Simulation summary

With B3LYP-D4/C-PCM, we obtain for the third transition state in the aqueous cleavage of the Si-O bond of SiH(OH)2-OSiH3 (a cluster model of hydrogen silsesquioxane) by water (helped by H3PO4) (3 further explicit waters, etchant at 1 mol/L, associative path; at this point: Si-O breaks and H transfer) a Si-O distance (bond to the leaving group) of 1.936 Å and a magnitude of the imaginary frequency of 546 cm-1. With B3LYP-D4/C-PCM, we obtain for the second transition state in the aqueous cleavage of the Si-O bond of Si(OSiH3)(OH)2-OSiH3 (a cluster model of SiO2) by water (helped by NH4⁺) (3 further explicit waters, etchant at 1 mol/L, associative path; at this point: H transfer) a Si-O distance (bond to the leaving group) of 1.749 Å and a magnitude of the imaginary frequency of 457 cm-1.